First-principles data

| Compound | Space group | System | Method | Remark | Result |
|---|---|---|---|---|---|
| BaTaNb2O6 | Cm | - | DFT (PBEsol) | - | enthalpy of formation -2.35 eV atom⁻¹ |
| InB3N4 | P-43m | - | PET-MAD-S 1.6 (machine-learned potential) | - | Vickers hardness H_V from an empirical formula 19.81 GPa; longitudinal sound velocity v_l (polycrystalline) 9.397 km/s; transverse wave speed c_T in a polycrystalline solid 5.002 km/s; Debye temperature from elastic constants 830.3 K |
| ordered Si3.5Ge1.5C2 | Imm2 | biaxially strained by -3.6% in the (001) plane | MACE-MPA-0 (machine-learned potential) | - | mean atomic volume 13.6 Å3/atom |
| Sn3SiO8 | P3m1 | - | rigid-ion Morse (force field) | without LO-TO splitting | ω_max(Γ) 1004 cm^-1 |
| IrCoNi6Si8 | Pm | - | MACE-MPA-0 (machine-learned potential) | - | lowest zone-center optical phonon frequency (negative if imaginary) 88.22 cm^-1 |
| Ni4Pb2O9F2 | C2/m | - | PBE+U | - | net magnetization 0.13 μB/atom |
| W2NbMoGe2Si6 | Pm | biaxially strained by -2% in the (001) plane | r2SCAN+rVV10 | - | DOS within ~0.4 eV of E_F 0.208 states/eV per atom |
| Ti2N | P-3m1 | - | GFN1-xTB (tight binding) | - | lowest zone-center optical phonon frequency (negative if imaginary) 173.7 cm^-1 |
| WCoGe | P-62m | - | DFT (PBE) | - | DOS within ~0.2 eV of E_F 0.957 states/eV per atom; spin polarization P close to the Fermi level -24.86 %; max. atomic spin moment m_s 0.777 Bohr magnetons |
| Zn2As2O7 | C2/m | - | DFT (PBE) | - | calculated band-gap energy 1.74 eV |
| ordered Si0.5Sn0.5 | P63mc | [1-100] axis strained uniaxially by -1% | B3PW91 | - | calculated minimum direct energy gap 1.221 eV |
| ZrPtSi2 | Pmn21 | - | PET-OMAD-S (machine-learned potential) | - | K_0 162 GPa |
| Ga2SeS | P63mc | -2% uniaxial strain along [1-100] | HSE06@PBE | - | calculated minimum direct energy gap 2.172 eV |
| LaScAl2O6 | I-42m | - | revTPSS | - | enthalpy of formation -3.27 eV atom⁻¹ |
| Sb2S2Te | I4/mmm | - | r2SCAN meta-GGA | doubtful | DOS within ~0.2 eV of E_F 0.113 states/eV per atom |
| YAlN2 | P3m1 | - | DFT (PBEsol) | - | elastic stiffness c33 202.1 GPa; elastic stiffness c44 29.38 GPa; hole effective mass (harmonic mean over directions) 1.716 m_0 |
| Cs3CoGe2O7 | C2/c | - | PBE+U | - | mean atomic volume 21.0 Å3/atom |
| Ti2ZrO6 | Immm | with the lattice vectors of Hf2ZrO6 | DFT (PBEsol) | doubtful | effective mass of electrons 1.49 m_0 |
| PtHgSe2 | C2/m | - | PET-MAD-S 1.6 (machine-learned potential) | doubtful: it relaxed to a cell whose proportions differ from the given one's by over 8%; without LO-TO splitting | ω_max(Γ) 226 cm^-1 |
| Al2PN | P-4m2 | - | MACE-MPA-0 (machine-learned potential) | - | elastic stiffness c44 79.85 GPa |
| Na2PtO2 | Immm | +2.4% biaxial strain in the (001) plane | HSE06@PBE | - | calculated band-gap energy 2.91 eV |
| PbTiO3 | I4/mcm | - | BLYP | - | calculated band-gap energy 1.68 eV |
| ordered Mg0.25Zn0.75S0.75Se0.25 | R3m | uniaxial ε_[1-100] = +1.5%, ε_⊥ = 0 | mBJ | - | hole effective mass (harmonic mean over directions) 0.591 m_0 |
| NbW3Se8 | Imm2 | - | DFT (PBE) | doubtful | DOS within ~0.4 eV of E_F 0.266 states/eV per atom |